Formula, Space group, Functional, Result
orthorhombic Hf2Pd3Pt3, #47, r²SCAN, Hf–Pt nearest-neighbor distance 2.81 Å; shortest Pd–Pd distance 2.81 Å; Pd–Pt nearest-neighbor distance 2.82 Å
triclinic BaCaLaBiO6, #2, r²SCAN, Bi–O nearest-neighbor distance 2.09 Å; La–O nearest-neighbor distance 2.33 Å; Ca–O nearest-neighbor distance 2.35 Å; Ba–O nearest-neighbor distance 2.63 Å
trigonal KBiTeO6, #149, r²SCAN, Te–O nearest-neighbor distance 1.95 Å; Bi–O nearest-neighbor distance 2.11 Å; K–O nearest-neighbor distance 2.77 Å
tetragonal La3Mg, #123, r²SCAN, La–Mg nearest-neighbor distance 3.45 Å; shortest La–La distance 3.71 Å